{"formula": "rhombohedral Ga3 In4 N6 Sb1", "sg": "R3m, No. 160", "xc": "DFT-LDA", "electronic density of states near the Fermi level (within about 0.4 eV) [states/eV per atom]": 0.103}
{"formula": "monoclinic Ag3 Al4 Cu6 Rh3", "sg": "Cm, No. 8", "xc": "HSE06 hybrid DFT", "calculated band-gap energy [eV]": 0.00}
{"formula": "trigonal Co1 Fe1 Mn2 Ni2", "sg": "P3m1, No. 156", "xc": "DFT-LDA", "magnetic moment per atom [μB per atom]": 2.02}
{"formula": "rhombohedral Hg3 S5 Zn2", "sg": "R3m, No. 160", "xc": "rMS-RPBEl", "remark": "doubtful: the gap is so narrow that the bands may be inverted", "electron effective mass [m_0]": 0.05}
{"formula": "monoclinic Hf1 Li2 N6 Zr3", "sg": "Cm, No. 8", "case": "under 4 GPa pressure", "xc": "HSE06 hybrid DFT", "longest N bond length in the first coordination shell [Å]": 2.377, "ΔV/V [%]": -2.777}
{"formula": "rhombohedral Cd1 Mg1 Se2", "sg": "R3m, No. 160", "xc": "DFT (PBEsol)", "elastic stiffness constant C33 [GPa]": 78.51, "elastic stiffness constant C44 [GPa]": 13.31, "Hill-averaged Poisson ratio": 0.362, "longitudinal wave speed cL in a polycrystal [km/s]": 3.950, "vt (polycrystal) [km/s]": 1.837, "Debye temperature derived from elastic moduli [K]": 204.8}
{"formula": "MnGe4S5", "sg": "I4", "case": "spins ferromagnetic", "xc": "HSE06 hybrid DFT", "largest on-site spin moment [Bohr magnetons]": 4.506}
{"formula": "Ce4IrSeS2", "sg": "P2/m", "xc": "MACE-MPA-0 (machine-learned potential)", "bulk modulus B0 [GPa]": 60}
{"formula": "KNiCl3", "sg": "Pm-3m", "case": "on the lattice of KHgCl3", "xc": "SevenNet-l3i5 (machine-learned potential)", "bulk modulus B0 [GPa]": 16}
{"formula": "Au2Ag2Ga", "sg": "C2/c", "xc": "SG4", "cell volume per atom [A^3/atom]": 16.5}
{"formula": "orthorhombic Hf2 Ni4 Si4 Zr1", "sg": "Immm, No. 71", "case": "uniaxial [001] strain of +2%", "xc": "r2SCAN meta-GGA", "longest Ni bond length in the first coordination shell [Å]": 2.823, "mean ε_trans [%]": -0.429}
{"formula": "monoclinic As1 Ge1 S3", "sg": "C2/m, No. 12", "xc": "B3PW91", "calculated band-gap energy [eV]": 2.64}
{"formula": "triclinic Cd2 Mn2 S1 Se3", "sg": "P1, No. 1", "xc": "TPSS", "electron effective mass [m_0]": 0.20}
{"formula": "Ni9AuPb2", "sg": "P4/mmm", "xc": "SevenNet-l3i5 (machine-learned potential)", "remark": "without LO-TO splitting", "maximum zone-center phonon frequency (no LO-TO splitting) [cm^-1]": 234}
{"formula": "HfRhIn5", "sg": "P4/mmm", "case": "at 2 GPa", "xc": "HSE06 hybrid DFT", "electronic density of states near the Fermi level (within about 0.2 eV) [states/eV per atom]": 0.298}
{"formula": "orthorhombic Ir1 Se3 Y4", "sg": "Cmmm, No. 65", "case": "lattice fixed to that of Y4IrS3", "xc": "r2SCAN meta-GGA", "electronic density of states near the Fermi level (within about 0.2 eV) [states/eV per atom]": 0.589}
{"formula": "trigonal In1 S2 Sc1", "sg": "P-3m1, No. 164", "xc": "PET-MAD-S 1.6 (machine-learned potential)", "cell volume per atom [A^3/atom]": 23.2}
{"formula": "PuRu2Si2", "sg": "Fmmm", "xc": "MVS", "remark": "not the ground state", "magnetic moment per atom [μB per atom]": 0.00}
{"formula": "tetragonal Co1 Ga1 Ni2", "sg": "P4/mmm, No. 123", "xc": "r2SCAN meta-GGA", "wavenumber of the lowest-lying optical phonon at the Brillouin zone centre (negative if imaginary) [cm^-1]": 173.6}
{"formula": "monoclinic B6 Cr1 Nb1 Ta4", "sg": "P2/m, No. 10", "xc": "r2SCAN meta-GGA", "bulk modulus B0 [GPa]": 256}
{"formula": "Ni3CuAl4", "sg": "Pmmm", "case": "on the lattice of Pt3CuAl4", "xc": "DFT (PBEsol)", "electronic density of states near the Fermi level (within about 0.2 eV) [states/eV per atom]": 0.386}
{"formula": "triclinic Al1 P1 S2 Se2", "sg": "P1, No. 1", "xc": "DFT (PBEsol)", "static dielectric constant κ": 8.9}
{"formula": "monoclinic Ba1 Br2 Hg1 O2 Pb1", "sg": "Cm, No. 8", "xc": "DFT (PBEsol)", "static dielectric constant κ": 15.8}
{"formula": "tetragonal Ni1 Se4 Y5", "sg": "I4/m, No. 87", "xc": "r2SCAN meta-GGA", "a-axis lattice constant [Å]": 9.075, "cell parameter along the c axis [Å]": 5.793, "ρ [g/cm^3]": 5.702, "average nearest-neighbor distance [Å]": 2.766, "shortest Y nearest-neighbour distance [Å]": 2.658, "longest Y bond length in the first coordination shell [Å]": 2.998}
{"formula": "hexagonal Cs1 Eu1 Te2", "sg": "P6_3/mmc, No. 194", "case": "uniaxial [0001] strain of +2.4%", "xc": "v2-sregTM", "magnetic moment per atom [μB per atom]": 1.52}
{"formula": "orthorhombic C1 N2 V3 W1", "sg": "Imm2, No. 44", "xc": "r2SCAN meta-GGA", "a-axis lattice constant [Å]": 4.101, "length of lattice vector b [Å]": 4.144, "cell parameter along the c axis [Å]": 8.209, "ρ [g/cm^3]": 8.968, "average nearest-neighbor distance [Å]": 2.034, "shortest N nearest-neighbour distance [Å]": 2.026}
{"formula": "orthorhombic Ga1 In1 S1 Se1", "sg": "Pmn2_1, No. 31", "case": "ε_biax = +1% in the (001) plane", "xc": "HSE06@PBE", "calculated band-gap energy [eV]": 2.21}
{"formula": "monoclinic K2 Se1 Sn1 Te1", "sg": "P2_1/m, No. 11", "xc": "PET-OMAD-S (machine-learned potential)", "cell volume per atom [A^3/atom]": 38.3}
{"formula": "orthorhombic Al1 In4 Mg2 Sn4 Zn1", "sg": "I222, No. 23", "case": "ε_biax = -1% in the (010) plane", "xc": "HSE06 hybrid DFT", "electronic density of states near the Fermi level (within about 0.4 eV) [states/eV per atom]": 0.310, "average in-plane normal stress (+ tensile, − compressive) [GPa]": -1.011}
{"formula": "Pb2Sn3O8", "sg": "C2/m", "xc": "DFT (PBEsol)", "formation energy from the elements [eV atom⁻¹]": -1.58}
{"formula": "monoclinic Ge1 Mg1 S3", "sg": "C2/c, No. 15", "xc": "HSE06 hybrid DFT", "calculated minimum direct band gap [eV]": 2.621}
{"formula": "tetragonal Al2 Ga2 In1 P5", "sg": "I-4m2, No. 119", "xc": "DFT (PBEsol)", "cell volume per atom [A^3/atom]": 21.2}